Computed values

monoclinic hafnium oxide (P21/c, monoclinic), Fe interstitial defect, charge -1, spin 1/2, about C1 symmetry, nucleus: Hf with 7 O at 2.10 to 2.26 Å and 1 Fe at 2.70 Å, 2.7 Å from the atom with the most spin by PBEsol on HSE06 geometries (remark: hardly checked against measurements for such a metal; the orbital term is left out, and may be large; the isotropic part lacks core polarization) => isotropic component of the ¹⁷⁷Hf hyperfine tensor -3.96 MHz, axial part (A∥ − A_iso)/2 of the ¹⁷⁷Hf hyperfine tensor -1.68 MHz